| Compound | Case | Theory | Remark | Result |
|---|---|---|---|---|
| Se-doped 3C-SiC (F-43m) with 6.25% of the C sites substituted (3.0×10²¹ cm⁻³) | ordered doping, neutral -43m-symmetry centers, lattice parameters constrained to those of the undoped r2SCAN crystal | r2SCAN meta-GGA | not checked against measurements | average Se nearest-neighbor distance 2.267 Å; magnitude of the Se off-centring from the lattice site 0.00 Å; mean nearest-neighbour distance at the substitution site in the pristine host 1.887 Å |
| P63mc AlN containing 3.0×10²¹ cm⁻³ of Se_N substitutional defects (6.25% of N sites) | ordered doping, neutral 3m-symmetry centers, lattice parameters constrained to those of the undoped r2SCAN crystal | r2SCAN meta-GGA | not checked against measurements; the structure may be peculiar to so small a cell | average Se nearest-neighbor distance 2.275 Å; shortest distance from Se to an atom in its first coordination shell 2.263 Å; length of the longest bond between selenium and its nearest neighbours 2.310 Å; magnitude of the Se off-centring from the lattice site 0.03 Å; total spin moment per impurity 1 Bohr magnetons; mean nearest-neighbour distance at the substitution site in the pristine host 1.891 Å |
| MoS2 (2H polytype, P63/mmc) containing 7.7×10²⁰ Se atoms per cm³ on 2.08% of its S lattice sites | bulk layered host, neutral dopants in periodic supercell geometry, lattice parameters held at undoped r2SCAN+rVV10 values, site sym. 3m | r2SCAN+rVV10 | not checked against measurements | average Se nearest-neighbor distance 2.523 Å; magnitude of the Se off-centring from the lattice site 0.15 Å; mean nearest-neighbour distance at the substitution site in the pristine host 2.405 Å |